DFT results

Formula & Symmetry & System & Functional & Remark & E$_{form}$ [eV] \\
\hline
TaNbP$_{2}$ & Cm & neutral phosphorus antisite on the tantalum site (PTa) (site 1 of 3), 36-atom cell, μ$_{i}$ = μ$_{i}$(pure element) & r2SCAN & - & 4.57 \\
Sc$_{3}$GaAlN$_{5}$ & Cm & neutral scandium vacancy (VSc) (site 3 of 3), 30-atom cell, μ$_{i}$ = μ$_{i}$(pure element) & PBEsol & doubtful & 9.14 \\
HfSSe & P$\bar{6}$m2 & neutral hafnium vacancy (VHf) (next to 6 Se), 24-atom cell, μ$_{i}$ = μ$_{i}$(pure element) & PBE+D3(BJ) & - & 5.15 \\
Nb4CN2 & I-4m2 & neutral N interstitial, 35-atom cell, from the pure elements & MACE-MPA-0 (machine-learned potential) & - & -1.09 \\
NiAs-type titanium monosulfide & - & neutral native sulfur interstitial ($\mathrm{S_{i}}$), supercell size: 36 atoms, chemical potential limit: S-rich & PET-MAD-S 1.6 (machine-learned potential) & - & 2.44 \\
Sc$_{2}$GaAlO$_{6}$ & R3 & neutral oxygen vacancy (VO) (site 2 of 2), 40-atom cell, μ$_{i}$ = μ$_{i}$(pure element) & PBEsol & doubtful: it includes the strain energy of another functional's geometry & 6.16 \\
silicon diselenide (SiSe$_{2}$) & Ibam & neutral silicon vacancy (VSi), supercell size: 36 atoms, chemical potential limit: Se-rich & SevenNet-l3i5+D3(BJ) (machine-learned potential) & - & 1.85 \\
BiSb3Se2Te4 & Cm & neutral Te interstitial, 30-atom cell, from the pure elements & PBEsol+D3 & doubtful: it includes the strain energy of another functional's geometry & 1.60 \\